Calculated properties

LaPdSn2(001) surface (Cmcm), 9.3 Å thick film by r²SCAN -> mean distance to the nearest neighbour 2.828 Å, distance between the film's outermost nuclei 7.330 Å, shortest distance between two atoms 2.623 Å
Ti3Co5Al2 (P4/mmm), (101) surface, 11.4 Å film by GGA-PBEsol -> mean distance to the nearest neighbour 2.407 Å, distance between the film's outermost nuclei 10.64 Å, shortest distance between two atoms 2.284 Å
BeAg2SnSe4 (I-4), (100) surface, 11.8 Å film by r²SCAN -> mean distance to the nearest neighbour 2.383 Å, distance between the film's outermost nuclei 12.18 Å, shortest distance between two atoms 2.195 Å
NbFe2Te3 (P21/m), sheet, 1 layer by rVV10 -> mean distance to the nearest neighbour 2.624 Å, height between the outermost atoms 4.092 Å, lattice constant a 3.649 Å, lattice constant b 11.01 Å
RuPSe (P21/c), (010) surface, 8.9 Å film by r²SCAN -> mean distance to the nearest neighbour 2.322 Å, distance between the film's outermost nuclei 7.550 Å, shortest distance between two atoms 2.268 Å
LaSeO3F (P21/m), (010) surface, 11.1 Å film by HSE -> mean distance to the nearest neighbour 1.907 Å, distance between the film's outermost nuclei 9.810 Å, shortest distance between two atoms 1.657 Å
LaRh2 (P63/mmc), (10-10) surface, 4.6 Å film by r²SCAN -> mean distance to the nearest neighbour 2.755 Å, distance between the film's outermost nuclei 3.357 Å, shortest distance between two atoms 2.542 Å
Ag2ZnF5(001) surface (Cmcm), 15.9 Å thick film by r²SCAN -> mean distance to the nearest neighbour 2.061 Å, distance between the film's outermost nuclei 13.85 Å, shortest distance between two atoms 1.911 Å
α-Sr2CrO4(001) surface (I4/mmm), 12.6 Å thick film by r²SCAN -> mean distance to the nearest neighbour 2.107 Å, distance between the film's outermost nuclei 10.27 Å, shortest distance between two atoms 1.893 Å
ordered Cd0.2Hg0.8Se0.8Te0.2(100) surface (I-4m2), 6.6 Å thick film by r²SCAN -> mean distance to the nearest neighbour 2.650 Å, distance between the film's outermost nuclei 5.052 Å, shortest distance between two atoms 2.608 Å
Tl2SeBr6 (I4/m), (101) surface, 17.7 Å film by HSE -> mean distance to the nearest neighbour 2.752 Å, distance between the film's outermost nuclei 15.40 Å, shortest distance between two atoms 2.500 Å
IrAsTe(001) surface (P213), 9.2 Å thick film by HSE -> mean distance to the nearest neighbour 2.470 Å, distance between the film's outermost nuclei 7.737 Å, shortest distance between two atoms 2.386 Å
HfCo4Ge6(001) surface (I-42m), 12.8 Å thick film by r²SCAN -> mean distance to the nearest neighbour 2.340 Å, distance between the film's outermost nuclei 12.36 Å, shortest distance between two atoms 2.229 Å
RuZn2Si, (10-10) film, about 10 Å thick (on the ordered crystal's own axes), with Fe for the outermost Ru by GGA-PBEsol -> mean distance to the nearest neighbour 2.362 Å, height between the outermost atoms 8.733 Å, distance from a replaced site to the nearest atom of the rest of the film 2.184 Å
PdAuIn4(101) surface (P4/mmm), 11.1 Å thick film by r²SCAN -> mean distance to the nearest neighbour 2.773 Å, distance between the film's outermost nuclei 9.381 Å, shortest distance between two atoms 2.750 Å
ordered InCl0.6I0.4(100) surface (C2/m), 12.7 Å thick film by HSE -> mean distance to the nearest neighbour 2.933 Å, distance between the film's outermost nuclei 11.34 Å, shortest distance between two atoms 2.747 Å
Fr2MgF4(100) surface (I4/mmm), 4.2 Å thick film by HSE -> mean distance to the nearest neighbour 2.237 Å, distance between the film's outermost nuclei 3.411 Å, shortest distance between two atoms 1.925 Å
Ag2PdCoF6 (P-1), (110) surface, 12.8 Å film by GGA-PBEsol -> mean distance to the nearest neighbour 2.012 Å, distance between the film's outermost nuclei 12.25 Å, shortest distance between two atoms 1.825 Å
Zr2MoGe2(100) surface (P4/mbm), 10.2 Å thick film by r²SCAN -> mean distance to the nearest neighbour 2.660 Å, distance between the film's outermost nuclei 9.077 Å, shortest distance between two atoms 2.548 Å
SrCuBiS3(010) surface (P21/m), 7.9 Å thick film by r²SCAN -> mean distance to the nearest neighbour 2.506 Å, distance between the film's outermost nuclei 6.440 Å, shortest distance between two atoms 2.252 Å
ZrTa3Al2C2(11-20) surface (P3m1), 6.2 Å thick film by r²SCAN -> mean distance to the nearest neighbour 2.249 Å, distance between the film's outermost nuclei 5.091 Å, shortest distance between two atoms 2.021 Å
LiScPdGe(110) surface (F-43m), 4.4 Å thick film by r²SCAN -> mean distance to the nearest neighbour 2.565 Å, distance between the film's outermost nuclei 4.651 Å, shortest distance between two atoms 2.485 Å
CsSnSbBr6(11-20) surface (P312), 7.4 Å thick film by GGA-PBEsol -> mean distance to the nearest neighbour 2.766 Å, distance between the film's outermost nuclei 6.259 Å, shortest distance between two atoms 2.554 Å
ZnIn2S4 (zinc indium sulfide) (R3m), free-standing 2D crystal, thickness of 2 layers by r2SCAN+D3(BJ) -> mean distance to the nearest neighbour 2.420 Å, height between the outermost atoms 21.87 Å, mean spacing of the layers 12.45 Å